Computed values

Calculations on Hg on Al's site in wurtzite AlN (P63mc) (charge +1, spin 1, about Cs symmetry, nucleus: Al with 4 N at 1.88 to 1.90 Å, 1.9 Å from the atom with the most spin, mean of 2 alike) with HSE06 (remark: the isotropic part lacks core polarization) yield an isotropic ²⁷Al hyperfine coupling a of -9.97 MHz and an axial ²⁷Al hyperfine coupling b (A∥ = a + 2b) of 0.37 MHz.
Calculations on a carbon–magnesium defect pair (C_Al–Mg_Al) in α-Al2O3 (charge -1, spin 1/2, about C1 symmetry, nucleus: Al with 6 O at 1.83 to 2.08 Å, 3.14 Å from the atom with the most spin) with HSE06 (remark: the isotropic part lacks core polarization) yield an isotropic ²⁷Al hyperfine coupling a of 14.4 MHz and an axial ²⁷Al hyperfine coupling b (A∥ = a + 2b) of 1.45 MHz.